## NaAg2ZnBr6 (C2/c, #15)
DFT-HSE06 results
computed minimum vertical gap between the valence and conduction bands: 0.16 eV

## NpBrCl4 (P-1, #2)
DFT-HSE06 results
computed minimum vertical gap between the valence and conduction bands: 1.85 eV